Calculated properties

- cubic dilithium sulfide, +3% biaxial strain in the (110) plane, other dimensions held: PBEsol energy relative to the unstrained cell 7.947 meV/atom, mean in-plane stress, positive in tension 2.811 GPa
- marcasite-type iron diselenide [Pnnm], -1.2% biaxial strain in the (100) plane: PBEsol energy relative to the unstrained cell 4.500 meV/atom, mean in-plane stress, positive in tension -3.736 GPa
- trigonal Al3PAs2 [P3m1], +2% biaxial strain in the (10-10) plane: GFN1-xTB (tight binding) energy relative to the unstrained cell 6.360 meV/atom, mean in-plane stress, positive in tension 2.317 GPa
- zinc blende gallium(III) antimonide [F-43m], +3% uniaxial strain along [001], other dimensions held: SevenNet-l3i5+D3(BJ) (machine-learned potential) energy relative to the unstrained cell 4.287 meV/atom, uniaxial stress, positive in tension 1.598 GPa
- tetragonal SnSi5 [I-4m2], +1.5% biaxial strain in the (001) plane: PBEsol energy relative to the unstrained cell 4.225 meV/atom, mean in-plane stress, positive in tension 2.040 GPa
- cubic rhenium(VI) oxide, -1.2% biaxial strain in the (001) plane: PET-OMat-S (machine-learned potential) energy relative to the unstrained cell 8.102 meV/atom, mean in-plane stress, positive in tension -8.179 GPa
- chalcopyrite-type NaPN2, +4.5% biaxial strain in the (001) plane: PET-OMAD-S (machine-learned potential) energy relative to the unstrained cell 27.41 meV/atom, mean in-plane stress, positive in tension 8.941 GPa
- trigonal YGaN2 [P3m1], -1% biaxial strain in the (0001) plane: SevenNet-l3i5 (machine-learned potential) energy relative to the unstrained cell 1.380 meV/atom, mean in-plane stress, positive in tension -1.484 GPa
- Ti2CGe MAX phase [P63/mmc], +1.5% uniaxial strain along [0001]: MACE-MPA-0 (machine-learned potential) energy relative to the unstrained cell 1.614 meV/atom, uniaxial stress, positive in tension 2.711 GPa
- tetragonal Ga2AlBN4 [P-42m], +2.25% biaxial strain in the (001) plane: rev-vdW-DF2 energy relative to the unstrained cell 9.704 meV/atom, mean in-plane stress, positive in tension 7.217 GPa
- rhombohedral MgZnSe2 [R-3m], +2% biaxial strain in the (0001) plane: SevenNet-l3i5 (machine-learned potential) energy relative to the unstrained cell 6.364 meV/atom, mean in-plane stress, positive in tension 2.451 GPa
- graphite (C) [P63/mmc], +2.4% biaxial strain in the (0001) plane: optB88-vdW energy relative to the unstrained cell 36.32 meV/atom, mean in-plane stress, positive in tension 26.22 GPa
- trigonal GaBPSb [P3m1], -1.5% uniaxial strain along [0001]: PBE energy relative to the unstrained cell 3.115 meV/atom, uniaxial stress, positive in tension -3.335 GPa
- cubic dilithium oxide [Fm-3m], -3% biaxial strain in the (001) plane: PET-OMAD-S (machine-learned potential) energy relative to the unstrained cell 10.48 meV/atom, mean in-plane stress, positive in tension -7.446 GPa
- rhombohedral magnesium germanium nitride [R3m], +1.5% biaxial strain in the (0001) plane: PET-MAD-S 1.6 (machine-learned potential) energy relative to the unstrained cell 5.783 meV/atom, mean in-plane stress, positive in tension 4.939 GPa
- trigonal SrAlSiH [P3m1], -0.75% biaxial strain in the (0001) plane: PBEsol+D3(BJ) energy relative to the unstrained cell 1.202 meV/atom, mean in-plane stress, positive in tension -1.430 GPa